Computed values

When a germanium vacancy close to the interface between SiO2 and Si0.5Ge0.5(001) strained to the Si lattice constant (2.0 Å into Si0.5Ge0.5 from interface no. 2, site having 1 Ge and 3 Si atoms as bonding partners) is calculated with HSE06 (remark: one site in one model; the defect moves or rebonds away from this site), the net spin moment (charge state +1) is 1 μB, the shortest distance across the vacancy, Si-Ge (charge state +1) is 2.36 Å and the largest Hirshfeld spin of one atom, on Ge (charge state +1) is 0.52 μB.

We ran HSE06 on substitutional indium (In_Hf) near the interface in an amorphous HfO2-on-In3GaZn2O8 stack, both layers amorphous (interface 2, depth 1.2 Å into a-HfO2, 6 oxygen neighbors) (remark: one site in one model) and found that its net spin moment (charge state +1) is 0.00 μB, its length of the In atom's shortest bond, to O (charge state +1) is 2.076 Å and its intrinsic atomic orbital (IAO) charge of the In atom (charge state +1) is 1.14 e.

When interstitial C near the interface of nitrided SiO2 on 4H-SiC(11-20) (0.9 Å from interface 2 on the amorphous SiO2 side, 1 N neighbours at q = +2, 1 H, 1 O and 2 Si neighbours at q = -2) is calculated with HSE06 (remark: one site in one model; the defect moves or rebonds away from this site), the net spin moment (charge state -2) is 0.00 μB, the length of the C atom's shortest bond, to H (charge state -2) is 1.088 Å and the intrinsic atomic orbital (IAO) charge of the C atom (charge state -2) is -0.61 e.

When interstitial carbon close to the interface of Al2O3 with the (0001) face of 4H-SiC (1.1 Å inside the a-Al2O3 layer, measured from interface 1 with the Si-face (0001) of 4H-SiC, charge +2: bonded to 1 Al + 2 O, charge -2: bonded to 3 Al + 1 O) is calculated with HSE06 (remark: one site in one model), the net spin moment (charge state +2) is 0.00 μB, the length of the C atom's shortest bond, to O (charge state +2) is 1.280 Å and the intrinsic atomic orbital (IAO) charge of the C atom (charge state +2) is 0.31 e.

When a vacant Al site close to the coherent, pseudomorphic Al0.5Ga0.5N/GaN(0001) interface (1.0 Å from interface 2 into the Al0.5Ga0.5N facing the N-polar (000-1) face of GaN, bonded to 4 N) is calculated with HSE06 (remark: one site in one model; the defect moves or rebonds away from this site), the net spin moment (charge state +2) is 1 μB, the shortest distance across the vacancy, N-N (charge state +2) is 1.42 Å and the largest Hirshfeld spin of one atom, on N (charge state +2) is 0.59 μB.

We ran HSE06 on a Si dangling bond (backed by three N) with added SH near the interface of Si3N4 on the polar faces of GaN (5.1 Å into the amorphous Si3N4 from interface 2, the N face, (000-1), of GaN against Si3N4) (remark: one site in one model; the passivant also bonds to other atoms; its rebonding leaves an atom further out short of a bond; its depth differs with its charge) and found that its net spin moment (charge state +2) is 0.00 μB.

We ran HSE06 on substitutional nitrogen (N_O) near the interface in an amorphous SiO2-on-InGaZnO4 stack, both layers amorphous (at a depth of 6.5 Å in amorphous InGaZnO4 from interface 1, with 1 Ga, 1 In and 1 Zn nearest neighbors) (remark: one site in one model; its depth differs with its charge) and found that its net spin moment (charge state +1) is 0.00 μB, its length of the N atom's shortest bond, to O (charge state +1) is 1.494 Å and its intrinsic atomic orbital (IAO) charge of the N atom (charge state +1) is -0.73 e.

When an adatom of H on free-standing monolayer WSe2 (2H) under 2% biaxial compression is calculated with HSE06 (remark: the same atoms are lower as another defect; such sites, shapes and spins missed their lab check), the net spin moment (charge +1) is 0.0 μB, the distance from the H atom to its nearest neighbour, Se (charge +1) is 1.72 Å, the height of the H atom above the sheet's outer atomic plane (charge +1) is 0.12 Å, the Bader charge of the H atom (charge +1) is -0.06 e, the net spin moment (charge 0) is 1 μB and the distance from the H atom to its nearest neighbour, Se (charge 0) is 1.57 Å.

When B on Si's site with added H near the interface of HfO2 on Si(001) (0.0 Å into the amorphous HfO2 from interface 1, the upper (001) face of Si against HfO2) is calculated with HSE06 (remark: one site in one model; the passivant doesn't stay bonded at the defect), the net spin moment (charge state -1) is 1 μB and the largest Hirshfeld spin of one atom, on Si (charge state -1) is 0.46 μB.

When O interstitial near the interface of SiO2 and Si0.75Ge0.25(001) strained to Si (1.9 Å into amorphous SiO2 from interface 1, bonded to 1 Ge + 2 Si at charge +1 and to 2 Si at charge -2) is calculated with HSE06 (remark: one site in one model), the net spin moment (charge state -2) is 0.00 μB, the length of the O atom's shortest bond, to Si (charge state -2) is 1.607 Å and the intrinsic atomic orbital (IAO) charge of the O atom (charge state -2) is -0.94 e.

When V_O near the Al2O3/GaAs(001) interface (Ga-terminated GaAs) (0.1 Å into the amorphous Al2O3 from interface 2, the lower cation-terminated (001) face of GaAs against Al2O3, at a site bonded to 1 Al + 2 Ga) is calculated with HSE06 (remark: one site in one model), the net spin moment (charge state 0) is 0.00 μB and the shortest distance across the vacancy, Ga-Ga (charge state 0) is 2.59 Å.

When O-vacancy defect near the interface of an amorphous HfO2 film on amorphous In2O3 (interface 1, depth 3.2 Å into a-HfO2, 3 hafnium neighbors) is calculated with HSE06 (remark: one site in one model; the defect moves or rebonds away from this site), the net spin moment (charge state +2) is 0.00 μB and the shortest distance across the vacancy, Hf-Hf (charge state +2) is 3.46 Å.